{"formula": "Ba3SrAu4Sn4", "sg": "No. 12", "xc": "PBEsol", "remark": "doubtful: the cell and its end members may not have kept one structure", "ΔE_mix vs. P63/mmc BaAuSn and P63/mmc SrAuSn [meV atom⁻¹]": 6.606}